Bis(2,4-dimethylpentadienyl)ruthenium adsorbed on a full inhibitor layer of bis(dimethylamino)dimethylsilane (bound by SiMe2(NMe2)2 + H* → SiC4H12N* + C2H7N; 2.1 per nm²) on OH-terminated amorphous SiO2 (4.1 OH nm⁻²) (1.45 nm² surface unit cell) was studied in optB88-vdW//r²SCAN+rVV10 (remark: not checked against measurements; one patch of a glass that a learned potential made; the slab has a lower form), where its adsorption energy of the intact molecule, negative when bound equals -1.20 eV.